Calculated properties

Formula	Functional	Remark	Activation barrier from the separately adsorbed reactants [eV]
cyclo[C(CH2)CHCHCHCHCH]* + O* → cyclo[C(CH)CHCHCHCHCH]* + OH* on Mo(110)	optB88-vdW//rev-vdW-DF2	the same calculation in rev-vdW-DF2 missed its lab check	1.57
reaction CH3C(C)C(C)CH2* + O* → CH2C(C)C(C)CH2* + OH* on the Ru(0001) surface	optB88-vdW//rev-vdW-DF2	the same calculation in rev-vdW-DF2 missed its lab check	1.63